Calculated properties

At the r2SCAN+DMFT at 600 K with J = 0.9 eV and a fixed double counting, paramagnetic level, TiMn2 (P63/mmc) (j: 0.9, double counting: fixed, bands: r2scan, kelvin: 600) shows a paramagnet's gap by DMFT of 0.0 eV, a paramagnet's largest lasting local moment along one axis by DMFT of 1.12 μB and a largest instantaneous local moment along one axis by DMFT of 2.42 μB.
According to r2SCAN+rVV10, Ga1 Ge3 Sb1 (Imma) has a shear modulus of 40 GPa and a Young's modulus of 98 GPa.
According to DFT-r2SCAN, AgPtAuO2 (P-3m1) has a magnetic moment of 0.00 μB per atom.
According to DFT-r2SCAN, Al1 B1 O3 (C2/m) has a density of 3.79 g/cm³, an energy above competing phases of 82 meV/atom and a cohesive energy of 6.54 eV/atom.
According to r2SCAN+rVV10, Pd3InAs3 (P21) has a volume of 18.0 Å³ per atom.
According to PBEsol+DMFT at 600 K with a fixed double counting, paramagnetic, Co3 Ru1 (P6₃/mmc) (double counting: fixed, bands: pbesol, kelvin: 600) has a paramagnet's gap by DMFT of 0.0 eV, a mass enhancement by DMFT of 1.79, an electronic heat capacity coefficient γ by DMFT, per formula unit of 44.9 mJ/(mol K²), a paramagnet's largest lasting local moment along one axis by DMFT of 0.56 μB and a largest instantaneous local moment along one axis by DMFT of 1.59 μB.
According to DFT-r2SCAN, Al2 Si2 Sn1 (Amm2) has a density of 3.69 g/cm³, an energy above competing phases of 66 meV/atom, a cohesive energy of 3.89 eV/atom and a states at Fermi level of 0.24 per eV per atom.
At the DFT-r2SCAN level, Li2In3Bi3 (R3m) shows a magnetic moment of 0.00 μB per atom.